| formula | space group | case | functional | remark | result |
|---|---|---|---|---|---|
| SrZrPt2Zn2 | P-3m1 | - | GAM | - | average volume per atom 22 Å3/atom |
| Al6P5As | C222 | - | PET-OMAD-S (machine-learned potential) | without LO-TO splitting | highest phonon wavenumber at q = 0 (without LO–TO splitting) 437 cm^-1 |
| SnGeSSe3 | P3m1, no. 156 | - | SCAN | doubtful: it includes the strain energy of another functional's geometry | formation enthalpy -0.2 eV/atom |
| Ga3Rh2Y | P6/mmm, no. 191 | - | AM05 | - | formation enthalpy -0.8 eV/atom |
| AgYS2 | P-3m1, no. 164 | - | DD-r²SCANH | - | calculated direct gap Eg,dir 2.832 eV |
| Zr2Sn | I4/mmm | - | HISS | - | lowest ω_opt(Γ) (< 0 if imaginary) 154.7 cm^-1 |
| InSeF | C2/m | - | DD-RSH-CAM | - | calculated bandgap energy 2.6 eV |
| PbK2GeBr6 | R3, no. 146 | at 3 GPa | HSE06 | - | relative change in volume ΔV/V0 -15.36 % |